First-principles data

Calculations on GeSi4C4Sn in P3m1 (+1% biaxial strain in the (10-10) plane) with PBEsol yield an electronic DOS in a window of about ±0.2 eV centered on the Fermi energy of 0.194 states/eV per atom, an E_strain of 2.633 meV/atom and an average of the two in-plane principal stresses (tension taken as positive) of 3.191 GPa. With PW91, we obtain for trigonal ordered NiSe0.5Te0.5 in P-3m1 (remark: doubtful) an electronic DOS in a window of about ±0.2 eV centered on the Fermi energy of 0.634 states/eV per atom. With MS2, we obtain for hexagonal Mo1 N2 Zr1 in P-6m2 an electronic DOS in a window of about ±0.2 eV centered on the Fermi energy of 0.375 states/eV per atom and an avg. Fermi velocity vF of 4.730 10⁵ m/s. With r²SCAN, we obtain for tetragonal Ni1 Si2 Ti1 in P4/mmm (+1.5% biaxial strain in the (001) plane) an electronic DOS in a window of about ±0.2 eV centered on the Fermi energy of 0.443 states/eV per atom, an E_strain of 4.880 meV/atom and an average of the two in-plane principal stresses (tension taken as positive) of 4.131 GPa. Calculations on a 2D sheet of Se1 Sn1 Te1 with PBE yield an electronic DOS in a window of about ±0.2 eV centered on the Fermi energy of 0.393 states/eV per atom and an average in-plane Young's modulus Y2D of 22.34 N/m. With PBE, we obtain for trigonal copper(I) gallium oxide (CuGaO2) in P3m1 an electronic DOS in a window of about ±0.2 eV centered on the Fermi energy of 0.426 states/eV per atom, an avg. Fermi velocity vF of 1.289 10⁵ m/s and a maximum site-projected spin moment of 0.000 μB. With r²SCAN, we obtain for tetragonal Bi1 Ca2 Nb1 O6 in P4/mmm an electronic DOS in a window of about ±0.2 eV centered on the Fermi energy of 0.132 states/eV per atom. With PBE, we obtain for trigonal Ge2 Te5 V2 in P-3m1 an electronic DOS in a window of about ±0.2 eV centered on the Fermi energy of 0.842 states/eV per atom, a spin polarization around the Fermi energy of 94.65 % and a maximum site-projected spin moment of 2.112 μB.